Computed values

At the r2SCAN level, a (11-20) film of CoPt2Ni2Si4 (about 8 Å thick, with Mo for the outermost Co) shows a DOS near EF (about ±0.2 eV) of 0.472 states/eV per atom.